First-principles data

- ZrCrSc2S6 (R3): hybrid DFT (HSE06) theoretical VBM–CBM gap 0.49 eV
- Pd2Pt2Cu5 (P-1): DFT (r2SCAN) D(EF) 0.41 per eV per atom
- Y2ScHfN4 (P2/m): DFT (r2SCAN) elastic constant C11 404 GPa, elastic constant C12 101 GPa, elastic constant C13 106 GPa, elastic constant C22 406 GPa, elastic constant C23 107 GPa, elastic constant C33 420 GPa
- ScLa3Sr3Te8 (R-3m): r2SCAN+rVV10 shear modulus 22.7 GPa, Young's modulus 57.6 GPa, Poisson ratio 0.27, mass per unit volume 5.30 g/cm³, bulk modulus (K) 41.4 GPa, universal anisotropic index 1.8
- Sn3Ti10Sb3 (P-62m): DFT (r2SCAN) D(EF) 0.53 per eV per atom
- LuAg3Cl6 (R-3): r2SCAN+rVV10 Vzz(Lu) -0.27 ×10²¹ V/m², EFG asymmetry parameter η at the Lu site 0.00, absolute value of the nuclear quadrupole coupling constant of lutetium 22.8 MHz, Lu NQR frequency ν_NQR (highest line) 4.89 MHz, Vzz(Cl) 4.46 ×10²¹ V/m², EFG asymmetry parameter η at the Cl site 0.96
- LuAl(BO3)2 (R-3): DFT (r2SCAN) electron density-of-states effective mass 3.0 mₑ, electron effective density of states (Nc) at 300 K 1.3e+20 per cm³, CB1–CB2 separation 0.71 eV, effective mass of holes 3.3 mₑ, DOS effective mass m*_DOS (holes) 15 mₑ, NV (300 K) 1.5e+21 per cm³
- SrCa2Pd6Pt3 (R-3m): DFT (r2SCAN) theoretical band gap including spin-orbit coupling 0.00 eV